crystal; symmetry; theory; remark; result; experiment
half-Heusler TaRuSb; -; GW (G₀W₀@r2SCAN); -; "calculated min. direct gap 2.14 eV; quasiparticle weight at the valence band maximum 0.76; Z factor at the conduction band edge 0.77; calculated E_gap with SO coupling 0.91 eV; calculated direct gap Eg,dir with spin-orbit coupling included 2.00 eV"; -
C16H17NO; P21; DFT-HSE06; -; "calculated min. direct gap 5.01 eV; calculated E_gap with SO coupling 5.01 eV"; -
NaAg2ZnBr6; C2/c; DFT-HSE06; -; calculated min. direct gap 0.16 eV; -
CsTl2Zn2Cl7; R32; DFT-HSE06; -; "calculated min. direct gap 4.93 eV; calculated E_gap with SO coupling 4.56 eV; calculated direct gap Eg,dir with spin-orbit coupling included 4.66 eV"; -
C5H6N2O4; P-1; DFT-HSE06; -; "calculated min. direct gap 4.93 eV; calculated E_gap with SO coupling 4.89 eV"; -
CsH3As4O12; P1; DFT-HSE06; -; "calculated min. direct gap 5.14 eV; calculated E_gap with SO coupling 5.11 eV"; -
CsRbAgAs; P2_1/m; DFT-HSE06; -; "calculated min. direct gap 1.69 eV; calculated E_gap with SO coupling 1.68 eV"; -
CsTbSnI6; P312; DFT-HSE06; 4f levels left out; "calculated min. direct gap 3.43 eV; calculated E_gap with SO coupling 3.18 eV; calculated direct gap Eg,dir with spin-orbit coupling included 3.18 eV"; -
InCrO3; Pnma; DFT-HSE06; -; calculated min. direct gap 3.34 eV; -
Li4CuNpO6; C2; DFT-HSE06; -; calculated min. direct gap 2.99 eV; -
AgCu2HS2O10; C2/m; DFT-HSE06; -; "calculated min. direct gap 1.65 eV; calculated E_gap with SO coupling 1.42 eV"; -
BaMgTe2O7; Ama2; GW (G₀W₀@r2SCAN); -; "calculated min. direct gap 4.57 eV; quasiparticle weight at the valence band maximum 0.77; Z factor at the conduction band edge 0.81; calculated E_gap with SO coupling 4.55 eV; calculated direct gap Eg,dir with spin-orbit coupling included 4.57 eV"; -
TlCdBr2F; P2_1/m; DFT-HSE06; -; "calculated min. direct gap 4.26 eV; calculated E_gap with SO coupling 4.10 eV; calculated direct gap Eg,dir with spin-orbit coupling included 4.15 eV"; -
NiPt3O8; R-3m; DFT-HSE06; -; "calculated min. direct gap 1.89 eV; calculated E_gap with SO coupling 1.86 eV; calculated direct gap Eg,dir with spin-orbit coupling included 1.86 eV"; -
SrPb2MnBr8; P2/m; DFT-HSE06; -; "calculated min. direct gap 3.87 eV; calculated E_gap with SO coupling 3.19 eV"; -
Mg2InPN4; Pmn2_1; GW (G₀W₀@r2SCAN); -; "calculated min. direct gap 3.66 eV; quasiparticle weight at the valence band maximum 0.78; Z factor at the conduction band edge 0.82; calculated E_gap with SO coupling 3.63 eV; calculated direct gap Eg,dir with spin-orbit coupling included 3.66 eV"; -
Zn2PtBr8; C2/m; DFT-HSE06; -; "calculated min. direct gap 2.38 eV; calculated E_gap with SO coupling 2.14 eV; calculated direct gap Eg,dir with spin-orbit coupling included 2.28 eV"; -
Sr2MgCrN4; Pmmn; DFT-HSE06; -; "calculated min. direct gap 2.01 eV; calculated E_gap with SO coupling 1.97 eV"; -
C12H38B4N2O6; P-1; DFT-HSE06; -; "calculated min. direct gap 7.22 eV; calculated E_gap with SO coupling 7.19 eV"; -
Na2MnSnS4; C2; r2SCAN+rVV10; -; "calculated min. direct gap 1.61 eV; calculated E_gap with SO coupling 1.59 eV"; NaSn0.5Mn0.5S2 (alloy, trigonal, R-3m): band gap = 0.7 eV
Y2OSe2; Pnma; DFT-r2SCAN; -; calculated min. direct gap 2.19 eV; -
ordered GaSb0.5P0.5; I-42d; GW (G₀W₀@r2SCAN); -; "calculated min. direct gap 1.64 eV; quasiparticle weight at the valence band maximum 0.78; Z factor at the conduction band edge 0.78; calculated E_gap with SO coupling 1.54 eV; calculated direct gap Eg,dir with spin-orbit coupling included 1.54 eV"; -
Cs2KReO4; I-4; DFT-r2SCAN; -; "calculated min. direct gap 2.20 eV; calculated E_gap with SO coupling 1.98 eV"; -
Na2Rh2ZrO6; C2/m; DFT-HSE06; -; "calculated min. direct gap 3.63 eV; calculated E_gap with SO coupling 3.52 eV"; -